Calculated properties

When the (1 0 0) surface of orthorhombic CoAg<sub>2</sub>Cu in Ama2 (thickness t = 8.6 Å) is calculated with PBEsol, the mean nearest-neighbour distance is 2.505 Å, the film thickness (nucleus to nucleus) is 6.887 Å and the minimum distance between any two atoms is 2.246 Å.

We ran PBEsol on a (100)-cut slab of titanium monosilicide (TiSi) (≈10 Å thick, Si → C substitution at the outermost Si sites) and found that its mean nearest-neighbour distance is 2.230 Å, its vertical distance between the top and bottom atoms is 7.784 Å and its separation between a replacement atom and the closest atom in the rest of the thin film is 2.058 Å.

We ran PBEsol on the (0 1 0) surface of orthorhombic HfTiNbN<sub>3</sub> in Imm2 (thickness t = 4.4 Å) and found that its mean nearest-neighbour distance is 2.134 Å, its film thickness (nucleus to nucleus) is 2.579 Å and its minimum distance between any two atoms is 2.100 Å.

We ran r2SCAN on the (1 0 0) surface of tetragonal InAlP<sub>2</sub> in P-4m2 (thickness t = 6.0 Å) and found that its mean nearest-neighbour distance is 2.422 Å, its film thickness (nucleus to nucleus) is 4.606 Å and its minimum distance between any two atoms is 2.343 Å.

We ran PBE on the (1 1 0) surface of monoclinic W<sub>2</sub>MoSi<sub>6</sub> in C2/m (thickness t = 8.5 Å) and found that its mean nearest-neighbour distance is 2.527 Å, its film thickness (nucleus to nucleus) is 7.922 Å and its minimum distance between any two atoms is 2.465 Å.

We ran PBE on the (001) surface of C54 TiSi2 in Fddd (10.7 Å film) and found that its mean nearest-neighbour distance is 2.520 Å, its film thickness (nucleus to nucleus) is 8.557 Å and its minimum distance between any two atoms is 2.491 Å.

We ran PBEsol on the (1 0 0) surface of tetragonal Al<sub>5</sub>As<sub>4</sub>Sb in I-4m2 (thickness t = 8.2 Å) and found that its mean nearest-neighbour distance is 2.463 Å, its film thickness (nucleus to nucleus) is 7.054 Å and its minimum distance between any two atoms is 2.429 Å.

We ran PBEsol on the (0001) surface of geikielite (magnesium titanate) in R-3 (thickness t = 4.6 Å) and found that its mean nearest-neighbour distance is 1.899 Å, its film thickness (nucleus to nucleus) is 3.090 Å and its minimum distance between any two atoms is 1.896 Å.